r2SCAN+rVV10 gives the etch step (*Si)GeCl3 + H(g) → *Si• + GeHCl3(g) (H• breaking the last Ge-Si back bond, from the Ge side) on H-terminated Si(111) with one H per top-layer Si atom (1.15 nm² supercell) (remark: this method missed its lab check on barriers; its electronic state is in doubt; semilocal DFT tends to lower or remove radicals' barriers; the saddle covers only a later part of the step; the saddle covers only part of the step) a reverse barrier height referenced to the adsorbed products of 0.65 eV.
rev-vdW-DF2//r2SCAN+rVV10 predicts that the etch step (*O)3Si(CH3) + O(g) → (*O)3Si(CH2•) + OH(g) (O• taking H) on hydroxylated α-cristobalite SiO₂(101) with 4.9 single silanols per nm² (1.63 nm² supercell) (remark: r2SCAN+rVV10 missed its lab check on barriers; its electronic state is in doubt; semilocal DFT tends to lower or remove radicals' barriers) has a reverse barrier height referenced to the adsorbed products of 0.35 eV and an overall activation energy with desorption included, taken as the largest climb from any state to a later one of 0.57 eV.